Q: What does MACE-MPA-0 (machine-learned potential) give for rhombohedral lutetium scandate in R3c?
A: The shear modulus (Hill average) is 82.61 GPa, the Young's modulus (Hill average) is 211.8 GPa, the elastic constant C11 is 299.6 GPa, the elastic constant C12 is 138.6 GPa, the elastic constant C13 is 95.49 GPa and the elastic constant C33 is 224.6 GPa.

Q: What does SevenNet-0 (machine-learned potential) give for tetragonal Mn2Co4SiGe in P4/mmm?
A: The shear modulus (Hill average) is 39.72 GPa, the Young's modulus (Hill average) is 111.5 GPa, the elastic constant C11 is 273.8 GPa, the elastic constant C12 is 107.3 GPa, the elastic constant C13 is 189.4 GPa and the elastic constant C33 is 219.0 GPa.

Task: estimate the r2SCAN meta-GGA result for K2TlAs in Amm2.
Answer: shear modulus (Hill average) 8.47 GPa, Young's modulus (Hill average) 21.88 GPa, Poisson's ratio (Hill average) 0.292, longitudinal speed of sound in a polycrystal 2.647 km/s, transverse speed of sound in a polycrystal 1.435 km/s and elastic Debye temperature 144.2 K

Task: estimate the PET-OMAD-S (machine-learned potential) result for orthorhombic LiGaSnSe4 in Ama2.
Answer: shear modulus (Hill average) 13.22 GPa, Young's modulus (Hill average) 33.47 GPa, highest zone-centre vibration of the computed cell 429.6 cm⁻¹, energy relative to the I-4 order 60.75 meV/atom, Poisson's ratio (Hill average) 0.266 and longitudinal speed of sound in a polycrystal 2.942 km/s